Calculated properties

At the r2SCAN+rVV10 level, a PrMg(110)/Zn2V2O7(021) stack shows a shortest distance across of 2.03 Å and an interface dipole of -2.30 eV.

According to r2SCAN+rVV10, a Nb5B6(010)/Bi12GeO20(100) stack has a shortest distance across of 1.96 Å.

At the r2SCAN+rVV10 level, P-3m1 La2O2Se(01-11) on Fd-3m Ge(100), fit 2 shows a shortest distance across of 2.09 Å and an interface dipole of -1.80 eV.

At the r2SCAN+rVV10 level, a Pt3Ge2(100)/MgGeN2(100) stack shows a shortest distance across of 1.85 Å and an interface dipole of 0.567 eV.

At the r2SCAN+rVV10 level, an ErMg(110)/Sr2GeSe4(100) stack shows a shortest distance across of 2.71 Å and an interface dipole of 1.34 eV.

At the r2SCAN+rVV10 level, Pm-3m YMg(110) on F-43m CdTe(110) shows a shortest distance across of 2.89 Å and an interface dipole of -0.445 eV.

According to r2SCAN+rVV10, a Pd3Sn(111)/SrMg2Bi2(0001) stack has a shortest distance across of 2.63 Å and an interface dipole of 1.36 eV.

According to r2SCAN+rVV10, a LuS(100)/Ga2AsP(100) [zincblende (110)] stack has a shortest distance across of 2.75 Å and an interface dipole of -2.44 eV.